K2HfNbO6 in Fm-3m by DFT (PBEsol) => bulk modulus 167 GPa